Crystal	Case	Functional	Remark	Result
freestanding (101)-oriented tetragonal HfO2 (P42/nmc) thin film with a thickness of 6 cation layers	indexed on a 3.6 × 3.6 × 5.2 Å cell, with 2 H2O taken up on each face, doped with 1 Ti for Hf per 45 Å² cell, dopants in the second cation layer at the face with the lower vacuum level before doping	r2SCAN+rVV10	not checked against measurements; the doped film is only metastable; sensitive to the arrangement of H	mean Δ bond vector, doped vs undoped, cation layer 1 from the face with the higher undoped vacuum level 0.04 Å; mean Δ bond vector, doped vs undoped, cation layer 2 from the face with the higher undoped vacuum level 0.09 Å; mean Δ bond vector, doped vs undoped, cation layer 3 from the face with the higher undoped vacuum level 0.13 Å; mean Δ bond vector, doped vs undoped, cation layer 4 from the face with the higher undoped vacuum level 0.12 Å; mean Δ bond vector, doped vs undoped, cation layer 5 from the face with the higher undoped vacuum level 0.17 Å; mean Δ bond vector, doped vs undoped, cation layer 6 from the face with the higher undoped vacuum level 0.13 Å
a free-standing (10-10) film of 8 cation layers cut from α (corundum, R-3c) Al2O3	indexed on a 4.8 × 4.8 × 13.0 Å cell, 2×1 cell, bare, doped with 2 Mg for Al and 1 O vacancy per 123 Å² cell, dopants in the second cation layer	r2SCAN+rVV10	not checked against measurements; includes a move of the O vacancy to the surface	mean bond-vector displacement upon doping in cation plane 1 from the face nearest the dopants 0.30 Å; mean bond-vector displacement upon doping in cation plane 2 from the face nearest the dopants 0.47 Å; mean bond-vector displacement upon doping in cation plane 3 from the face nearest the dopants 0.12 Å; mean bond-vector displacement upon doping in cation plane 4 from the face nearest the dopants 0.06 Å; mean bond-vector displacement upon doping in cation plane 5 from the face nearest the dopants 0.03 Å; mean bond-vector displacement upon doping in cation plane 6 from the face nearest the dopants 0.02 Å
a free-standing (001) film of 6 cation layers cut from polar orthorhombic (Pca21) Hf0.5Zr0.5O2	polar axis c, Hf and Zr in alternate planes, 1×2 cell, with 2 × (OH⁻ added on the positive face and H⁺ added on the negative face), doped with 2 La for Hf and 1 O vacancy per 53 Å² cell, dopants in the middle layers	r2SCAN+rVV10	not checked against measurements	average change in bond vectors upon doping, cation layer 1 counted from the polarization-positive face 0.04 Å; average change in bond vectors upon doping, cation layer 2 counted from the polarization-positive face 0.06 Å; average change in bond vectors upon doping, cation layer 3 counted from the polarization-positive face 0.21 Å; average change in bond vectors upon doping, cation layer 4 counted from the polarization-positive face 0.45 Å; average change in bond vectors upon doping, cation layer 5 counted from the polarization-positive face 0.53 Å; average change in bond vectors upon doping, cation layer 6 counted from the polarization-positive face 0.49 Å
a free-standing (001) film of 6 cation layers cut from antipolar orthorhombic (Pbca) ZrO2	indexed on a 10.1 × 5.3 × 5.1 Å cell, bare, doped with 1 Al for Zr and 1 interstitial H per 53 Å² cell, dopants in the middle layers	r2SCAN+rVV10	not checked against measurements; includes a lasting rearrangement of the host	mean change on doping in the bond vectors of cation layer 1, counted from the surface, mean of both faces 0.18 Å; mean change on doping in the bond vectors of cation layer 2, counted from the surface, mean of both faces 0.24 Å; mean change on doping in the bond vectors of cation layer 3, counted from the surface, mean of both faces 0.23 Å
free-standing HfO2 slab (parent phase: antipolar orthorhombic Pbca, orientation: (001), cation layers: 6)	planes indexed in a 10.0 × 5.2 × 5.0 Å lattice, bare surfaces, 2 lanthanum replacing hafnium and 1 oxygen vacancy per 52 Å² cell, dopants in the middle of the film	r2SCAN+rVV10	not checked against measurements	mean change on doping in the bond vectors of cation layer 1, counted from the surface, mean of both faces 0.05 Å; mean change on doping in the bond vectors of cation layer 2, counted from the surface, mean of both faces 0.16 Å; mean change on doping in the bond vectors of cation layer 3, counted from the surface, mean of both faces 0.31 Å
freestanding (101)-oriented tetragonal ZrO2 (P42/nmc) thin film with a thickness of 6 cation layers	indexed on a 3.6 × 3.6 × 5.2 Å cell, with 2 H2O taken up on each face, doped with 1 Si for Zr per 45 Å² cell, dopants in the middle layers	r2SCAN+rVV10	not checked against measurements	mean change on doping in the bond vectors of cation layer 1, counted from the surface, mean of both faces 0.05 Å; mean change on doping in the bond vectors of cation layer 2, counted from the surface, mean of both faces 0.12 Å; mean change on doping in the bond vectors of cation layer 3, counted from the surface, mean of both faces 0.23 Å
freestanding HfO2 membrane with (001) faces and 6 cation layers, derived from the monoclinic P21/c polymorph	2×1 supercell, non-passivated, 2 Al_Hf and 1 V_O in each 53 Å² cell, dopants placed in the interior (middle) layers	r2SCAN+rVV10	not checked against measurements	mean change on doping in the bond vectors of cation layer 1, counted from the surface, mean of both faces 0.06 Å; mean change on doping in the bond vectors of cation layer 2, counted from the surface, mean of both faces 0.10 Å; mean change on doping in the bond vectors of cation layer 3, counted from the surface, mean of both faces 0.41 Å